PBEsol+U+SOC gives Rb<sub>2</sub>CrCl<sub>2</sub>Br<sub>2</sub> in #139 ((001)-layered antiferromagnetic order) a magnetic moment of 0.00 Bohr magnetons per atom. r²SCAN+D3(BJ) gives CaCdCu<sub>4</sub>O<sub>6</sub> in #25 (remark: doubtful: it includes the strain energy of another functional's geometry) a formation energy of -1.22 eV atom⁻¹. HSE06 gives SrZnO2 in R-3m (+2% biaxial strain in the (10-10) plane) a lattice parameter a of 3.792 Å, a cell parameter along the c axis of 18.38 Å, a density of 3.953 g/cm³, a ⟨d<sub>NN</sub>⟩ of 1.960 Å, a minimum first-shell distance around O of 1.765 Å and a longest O–X distance (X = first-shell neighbor) of 1.765 Å. WC predicts that NaLiSnTeO<sub>6</sub> in #146 (remark: doubtful) has a directionally averaged hole effective mass (harmonic mean) of 5.324 mₑ.